Computed values

| Crystal | Space group | System | Theory | Remark | Result | measured |
|---|---|---|---|---|---|---|
| tetragonal AgAuCuPSe4 | I-4, #82 | - | DFT-HSE06 | - | mean atomic volume 23.4 Å^3/atom | - |
| rhombohedral HfSnPtSe6 | R3, #146 | - | HSEsol | - | calculated E_g^dir 1.794 eV | - |
| cubic Ca3AlN | Pm-3m, #221 | - | DFT-PBEsol | - | mean atomic volume 22.8 Å^3/atom | - |
| rhombohedral Ba3Be3As2PH3 | R3, #146 | - | SCAN+rVV10 | - | CBM effective mass 0.82 mₑ | - |
| Sc2Se2Te | Immm | +1.5% biaxial strain in the (100) plane | PET-OMat-S (machine-learned potential) | - | energy relative to the unstrained structure 3.702 meV/atom; mean biaxial stress (tension positive) 1.385 GPa | - |
| trigonal Sr3Mg2Cu2As4 | P-3m1, #164 | - | DFT-r2SCAN | - | calculated E_g^dir 0.869 eV | - |
| Mg5PdAl | P4/mmm | - | r2SCAN+SOC | - | density of states within about 0.2 eV of the Fermi energy 0.316 states/eV per atom | - |
| tetragonal Cd4HgSeTe4 | I-4, #82 | [110] axis strained uniaxially by -2.4% | DFT-HSE06 | - | calculated E_gap 1.08 eV | - |
| In2PdClBr3 | Amm2 | - | BLYP | - | heat of formation -0.83 eV per atom | - |
| orthorhombic TiCuZnGe | Pmmm, #47 | - | PET-OMAD-S (machine-learned potential) | - | compression modulus 121 GPa | - |
| trigonal VInSbF6 | P3, #143 | +2% equibiaxial strain in (0001) | LDA+U | - | net spin moment 0.33 μB per atom | - |
| TeO3 | R-3c | - | DFT (LDA) | - | calculated E_g^dir 1.496 eV | - |
| orthorhombic La3TaO7 | C2221, #20 | - | DFT-r2SCAN | - | theoretical density 7.031 g/cm^3; mean NN distance 2.159 Å; cell parameter a 7.742 Å; b-axis lattice constant 11.07 Å; cell length c 7.821 Å; mean first-shell distance at the La site 2.492 Å | - |
| Mg2CdZnSe4 | P-4m2 | - | r2SCANh | - | calculated E_g^dir 2.771 eV | - |
| tetragonal Mg4IrCu | I422, #97 | - | DFT-HSE06 | - | lowest zone-center optical phonon frequency (negative if imaginary) 96.42 cm^-1 | - |
| rhombohedral In2Al3As2Sb3 | R3m, #160 | (0001)-plane biaxial strain: -4.5%, cell clamped out of plane | DFT-HSE06 | - | lowest zone-center optical phonon frequency (negative if imaginary) 32.96 cm^-1 | - |
| trigonal NbPt2S2Se4 | P3m1, #156 | - | rVV10 | - | mean atomic volume 21.8 Å^3/atom | - |
| Cd3HgZn3Se7 | R3m | - | DFT-PBEsol | - | shear modulus (VRH average) 18.92 GPa; Hill Young's modulus E_H 50.98 GPa; C11 83.07 GPa; C12 40.60 GPa; C13 38.97 GPa; C33 99.60 GPa | - |
| cubic Hf3N4 | I-43d, #220 | [110] axis strained uniaxially by +3% | DFT-HSE06 | - | theoretical density 12.90 g/cm^3; mean NN distance 2.174 Å; shortest Hf–neighbor distance in the first coordination shell 2.167 Å; longest Hf–neighbour distance in the first coordination sphere 2.619 Å; mean lateral strain ε_lat -0.724 % | unstrained Hf3N4 (cubic (c-Hf3N4), I-43d): density 13.06 g/cm³ |
| MgSnO3 | P21/m | +3% biaxial strain in the (001) plane | SOGGA11-X | - | calculated E_gap 5.32 eV | MgSnO3 (phase not stated): optical gap 3.38 eV (film, direct allowed, spray-deposited from 1:1 Mg:Sn solution, annealed at 500 C, Tauc plot) |
| tetragonal Cs2MgPbSe4 | I-42m, #121 | - | DFT-HSE06 | - | lowest zone-center optical phonon frequency (negative if imaginary) 38.84 cm^-1 | - |
| monoclinic Cu4SiGeS6 | Cm, #8 | - | DFT-PBEsol | - | lowest zone-center optical phonon frequency (negative if imaginary) 66.89 cm^-1 | - |
| triclinic Sn3STe2Se3 | P1, #1 | - | r2SCAN+D3(BJ) | doubtful: it relaxed to a cell whose proportions differ from the given one's by over 8% | mean atomic volume 28.1 Å^3/atom | - |
| trigonal Rb2La2SSe3 | P3m1, #156 | cell parameters taken from Cs2La2SSe3 | GW (G0W0 from r2SCAN) | - | calculated E_gap 3.59 eV | - |